Calculated properties

Formula & Symmetry & Theory & Result \\
\hline
SnSiC₂ & Cm & HISS & average volume per atom 13.0 Å3/atom \\
MgZn₃O₄ & R-3m & PBEsol & E_f -1.74 eV per atom \\
VNO & P21/c & PET-MAD-S 1.6 (machine-learned potential) & lowest zone-center optical phonon frequency (negative if imaginary) 185.5 1/cm; κl,avg (300 K) 16.73 W/(m K); isotopically pure lattice thermal conductivity κ_pure at 300 K, averaged over x, y and z 16.74 W/(m K) \\
CrB-type NbB & Cmcm & r2SCAN+SOC & E_f -0.85 eV per atom \\